Computed values

crystal	symmetry	system	functional	remark	result
reaction hfac* → CF2C(O)CHC(CF3)O* + F* on Al/Cu-terminated θ-CuAl2(101)	-	hfac: hexafluoroacetylacetonate	harmonic transition-state theory on rev-vdW-DF2	this method missed its lab check on barriers; the surface itself rearranges	log10 of the forward rate constant in s⁻¹ at 200 °C 10.7; log10 of the forward rate constant in s⁻¹ at 300 °C 11.1; log10 of the forward rate constant in s⁻¹ at 400 °C 11.4; log10 kb (s⁻¹ per site, unit coverages) at 300 °C -1.4
a-GaZnO (Ga:Zn = 1:1)	-	Ga atom (with a share of the trapped electrons; neighbours O at 1.92, 1.92 and 2.07 Å; nearest metal Zn at 2.36 Å; 3.43 Å from the defect) at interstitial H (charge -1; as a hydroxyl; nearest metals Ga at 2.4 Å, Zn at 2.5 Å, Zn at 2.5 Å, Ga at 2.8 Å and Ga at 3.0 Å)	HSE06 on r2SCAN geometries	such values missed their lab check; a learned potential made the glass; metals trap two of the electrons	⁷¹Ga quadrupolar coupling constant C_Q -26.7 MHz; electric field gradient asymmetry parameter 0.81
Al diffusion in bulk fcc Ir	-	-	r2SCAN	this method missed its lab check	excess energy of Al on a substitutional site over the most favorable Al configuration there 0.00 eV; ΔE(Al_Ir–V_Ir) vs. the lowest-energy Al configuration there 1.61 eV
2×1-reconstructed (100) face of germanium with each row consisting of identically oriented OH–Ge–Ge–H dimers	-	band of the rock of CH3 bonded to N (mixed with the N-C stretch of CH2 bonded to C and N; rock of CH3 bonded to C; the higher in wavenumber of 2 such; 3 modes per cell) at the reacting site after the step O-H* + Hf(NEtMe)4 → O-Hf(NEtMe)3* + HNEtMe, cell area 1.3 nm²	PBEsol	not checked against measurements; the product may have lower forms; rough, from few k-points	IR band intensity per simulation cell (sum over both field directions parallel to the surface) 260 km/mol
a-GaZnO (Ga:Zn = 2:1)	-	Zn atom (bonded to 4 O and 1 H; to 4 O without the defect; 2.19 Å from the defect) at an O vacancy with one H 2.3 Å away (charge -1; as H on metal; the missing O was bonded to 2 Ga and 1 Zn; the metals nearest to the vacant site are Zn at 1.2 Å, Ga at 1.7 Å, Ga at 2.5 Å, Ga at 3.0 Å and Ga at 3.1 Å)	r2SCAN	such values missed their lab check; a learned potential made the glass; metals trap two of the electrons	electric quadrupole interaction constant C_Q(⁶⁷Zn) -19.2 MHz; electric field gradient asymmetry parameter 0.44
bare Ta(110) surface	-	Cl atom (in ClW; bonded to W) of reacted WCl5 (split into ClW (on Ta) and 4 × Cl (on Ta)), surface coverage 0.81 nm⁻²	RPBE ΔSCF on r2SCAN+rVV10 geometries	its lab check passed, but had no case like this; other products may be lower	BE(Cl 2p3/2) relative to the Fermi edge with single-line experimental calibration 198.29 eV
N2O* → NO* + N* on EtCp-precovered Mo(110) (2.3 EtCp/nm²)	-	surface cell area 1.75 nm²	harmonic transition-state theory on RPBE//rev-vdW-DF2	-	log10 kb (s⁻¹ per site, unit coverages) at 300 °C -7.0; log10 of the probability of reaction per impinging gas molecule at 300 °C, provided the layer does not block it 0.0
bare Cu(111)	-	band of the bend of CH bonded to two C and Cu (mixed with the bend of CH bonded to two C; the 3rd highest in wavenumber of 8 such; 2 modes per cell) at the reacting site after the step RuCp2 → Ru(C5H5)* + C5H5*, 0.9 nm² cell	rev-vdW-DF2	such values missed their lab check in r2SCAN+rVV10; the product may have lower forms	harmonic band position averaged over modes with intensities as weights 1027 1/cm
V_Ge near the fully strained Si0.5Ge0.5/Si(001) heterointerface	-	d_int = 3.5 Å (in Si0.5Ge0.5, from interface #1)	r2SCAN	one site in one model; the same calculation in HSE06 missed its lab check	thermodynamic charge-state transition energy (-1/-2) from the valence band top of Si0.5Ge0.5 0.20 eV
Zn	P63/mmc	cleavage on the (11-20) plane	r2SCAN	this method missed its lab check; may depend on the slab's thickness; leaves out plastic flow and lattice trapping	ideally brittle (Griffith) mode I toughness, minimised over crack front orientation 0.455 MPa m^0.5; Griffith K_Ic for the toughest crack-front direction 0.559 MPa m^0.5
reactant complex of the gas-phase ligand exchange B(CH3)3 + SiH3N(CH3)2 → B(CH3)2(N(CH3)2) + SiH3CH3	-	total electron spin 0	PBE0-D3(BJ)//ωB97X-D3(BJ)	not checked against measurements	H_rel (298 K, separated reactants as zero) -42.1 kJ/mol
reaction SiBr4(g) + SiHCl3(g) → SiBr3SiCl3(g) + HBr(g)	-	-	PBE0-D3(BJ)//ωB97X-D3(BJ)	not checked against measurements	enthalpy of the singlet transition state relative to the separated reactants at 298 K 249.3 kJ/mol
NbAl3	No. 139	migration of the B interstitial, fast-diffusion direction, little anisotropy, B2H6/H2 atmosphere at 1 bar per gas, dilute-limit model excluding compound formation	r2SCAN + harmonic transition-state theory	not checked against measurements	common logarithm of the permeability coefficient in atoms per metre per second at 100 °C -25.1; common logarithm of the permeability coefficient in atoms per metre per second at 400 °C -1.5; common logarithm of the permeability coefficient in atoms per metre per second at 800 °C 9.8
reaction in which HF2⁻, accompanied by NH4⁺, splits the Si–N bond of the silicon nitride model fragment Si(NHSiH3)(NH2)2-NH2 in an aqueous medium	-	associative route in 1 M pre-associated etchant with 3 extra explicit solvent waters	ωB97M-V/C-PCM//B3LYP-D4	this method missed its lab check; the change with temperature is unreliable; ωB97M-V's Si-N barriers are far below those from measured etch rates	per-bond log10 TST rate (rate in s⁻¹) for 1 M preassociated etchant at T = 80 °C 5.4
ZnTe (space group F-43m) doped with Br to 1.1×10²¹ cm⁻³ (6.25% substitution of Te)	-	neutral dopants in a periodic supercell, lattice constants fixed at the undoped r2SCAN+rVV10 values, without SOC	HSE06 on r2SCAN geometries	not checked against measurements	impurity potential seen by electrons 0.39 eV from EC at a crystal momentum transfer of 1.03 Å⁻¹ (rms matrix element × V_cell) 97 eV Å³
amorphous indium gallium zinc oxide with an atomic ratio of In:Ga:Zn = 1:1:4	-	In atom (bonded to 5 O; to 6 O without the defect; 3.86 Å from the defect) at an O vacancy holding one H (charge -1; as H on metal; the missing O was bonded to 1 In and 2 Zn; nearest metals Zn at 1.6 Å, Zn at 1.8 Å, In at 1.8 Å, Zn at 2.8 Å and In at 2.9 Å)	LAK on r2SCAN geometries	such values missed their lab check, which had only other elements; a learned potential made the glass; metals trap two of the electrons, and in HSE06 such forms are almost never as stable as charge +1	¹¹⁵In quadrupole coupling C_Q (eQV_zz/h) 166 MHz
a-InZnO (In:Zn = 1:2)	-	O atom (bonded to 2 In and 2 Zn at 1.98 to 2.23 Å), quenched sample no. 4, free of defects	r2SCAN with semicore states	such values missed their lab check; a learned potential made the glass; the sign means little, as η is near 1	¹⁷O NMR quadrupolar coupling parameter C_Q 2.34 MHz
β-Si3N4(0001) with 6.0 NH2/nm² and 6.0 NH/nm²	-	band of the symmetric N-H stretch of weakly hydrogen-bonded NH2 bonded to Hf and Si (2 modes per cell) at the reacting site after the step N-H* + N-Hf(NH2)3* → (N)2Hf(NH2)2* + NH3 (earlier: HfCl4 binds at N-H and loses Cl as HCl, then NH3 replaces the grafted group's Cl with NH2, releasing HCl (three times)), cell area 1.5 nm²	PBEsol	the product may have lower forms	mean internuclear distance r of the bonds taking part in the stretch 1.031 Å
gaseous TaF5(py)	-	name: pentafluoro(pyridine)tantalum	binary-encounter-Bethe (BEB) theory on G0W0 levels//ωB97X-D3(BJ)	not checked against measurements	total ionisation cross section σ_ion for 100 eV electrons 21.6 Å²; total ionisation cross section σ_ion for 200 eV electrons 18.8 Å²; total ionisation cross section σ_ion for 500 eV electrons 11.9 Å²; total ionisation cross section σ_ion for 1000 eV electrons 7.41 Å²
gaseous MgCp(SiH3)	-	name: (cyclopentadienyl)(silyl)magnesium	binary-encounter-Bethe (BEB) theory on G0W0 levels//ωB97X-D3(BJ)	not checked against measurements	total ionisation cross section σ_ion for 70 eV electrons 19.6 Å²; total ionisation cross section σ_ion for 100 eV electrons 18.4 Å²; total ionisation cross section σ_ion for 200 eV electrons 13.9 Å²; total ionisation cross section σ_ion for 500 eV electrons 7.89 Å²; total ionisation cross section σ_ion for 1000 eV electrons 4.72 Å²
gamma-InSe	-	Cl interstitial (Cl_{i})	HSE06	a lower state may be missing; a charge may not be stable; this method missed its lab check	transition level (+/-) below Ec 0.05 eV
low-cristobalite SiO2(101) (single-silanol coverage: 4.9 nm⁻²)	-	band of the O-H stretch of hydrogen-bonded OH bonded to Si (2 modes per cell) at the reacting site before the step Hf-O-H* + InMe3 → Hf-O-InMe2* + CH4 (earlier: HfCl4 binds at O-H and loses Cl as HCl, then H2O replaces the grafted group's Cl with OH, releasing HCl (three times)), cell area 1.6 nm²	r2SCAN+rVV10	not checked against measurements	IR band intensity per simulation cell (electric field along the surface normal) 440 km/mol
GeAsSe	No. 52	Mn interstitial (Mn_{i})	r2SCAN+rVV10	a lower state may be missing	number of unpaired electrons (q = +2) 5; number of unpaired electrons (q = +1) 4; number of unpaired electrons (q = 0) 5; number of unpaired electrons (q = -1) 4; number of unpaired electrons (q = -3) 4; Mn site-projected magnetic moment inside the PAW augmentation sphere, defect charge +2 4.37 μ_B
a-InZnO (In:Zn = 1:3)	-	O atom (bonded to 1 In and 3 Zn; 3.37 Å from the defect) at an O vacancy (charge +2; the missing O was bonded to 4 Zn; nearest metals Zn at 2.2 Å, Zn at 2.4 Å, Zn at 2.5 Å, Zn at 2.8 Å and Zn at 3.5 Å)	HSE06 on r2SCAN geometries	such values missed their lab check; a learned potential made the glass	¹⁷O NMR quadrupolar coupling parameter C_Q 3.32 MHz
zinc blende InP	-	C–O defect pair (C_{P}–O_{P}), charge state 0, Cs symmetry	r2SCAN	the structure may be metastable in r2SCAN	average distance between the defect C and its 3 neighbouring In atoms in a supercell of 64 lattice sites sampled at a single k-point 2.216 Å; average distance between the defect O and its 3 neighbouring In atoms in a supercell of 64 lattice sites sampled at a single k-point 2.214 Å; total magnetic moment (spin contribution) 0 μ_B
gas-phase protolysis MnCp2 + HCOOH → Mn(HCOO)Cp + CpH	-	-	PW6B95-D3(BJ)//ωB97X-D3(BJ)	the same calculation in ωB97M-V missed its lab check on activation energies; a ground state's spin is unsure	activation enthalpy at 298 K (from separated reactants, sextet path) -1.0 kJ/mol
surface Pt vacancy on I4/mmm Pt2Si(110) with Si termination	-	most stable termination, unreconstructed	r2SCAN	this method missed its lab check on pure metals' adatoms	migration energy Em for motion along [-110] 0.93 eV; activation energy Q for [-110] diffusion, formation plus migration, at exact stoichiometry and 300 °C 1.40 eV
Ge-H cleavage, GeH2(SiH3)-H cluster for SiGe, F⁻ with NH4⁺, aqueous	-	explicit solvation by 3 extra waters, 1 molar etchant in preassociated form, direct channel, not via an adduct	B3LYP-D4/C-PCM	this method missed its lab check; ωB97M-V's barriers for Ge and SiGe are far above those from measured etch rates	rise in G at 25 °C evaluated between the same two points as the ωB97M-V barrier 146.9 kJ/mol
gaseous SeF4	-	name: selenium tetrafluoride	binary-encounter-Bethe (BEB) theory on Hartree-Fock orbitals with an ωB97M-V threshold	this method missed its lab check	peak electron-impact TICS 6.51 Å²
oxygen vacancy near the a-ZrO2/a-Al2O3 interface	-	distance to interface 1 = 4.1 Å, in a-Al2O3, Al coordination number 3	r2SCAN	one site in one model; a nearby site is lower; a lower state of another sort isn't counted; includes a wider rearrangement of the stack; not converged with the cell's size; a lower structure may be missing; the same calculation in HSE06 missed its lab check	U_eff = E(q+1) + E(q−1) − 2E(q) at q = +1 0.35 eV
O2 on the bare dimer-reconstructed (100) surface of diamond, (2×1) with symmetric dimers	-	non-dissociative adsorption, θ = 0.99 nm⁻²	r2SCAN+rVV10	at best metastable, as a reacted form is lower in r2SCAN+rVV10	shortest bond from adsorbate O to surface C 1.44 Å; largest Δr(O–O) upon adsorption 0.293 Å
α-SnO	-	K–Y defect pair (K_{Sn}–Y_{Sn}), charge 0, atom: Y with 4 O at 2.15 to 2.25 Å, part of the defect	r2SCAN ΔSCF	such values missed their lab check, which had only other elements	Y 3d BE shift due to initial-state effects, relative to the Y-on-Sn defect at q = +1 -0.49 eV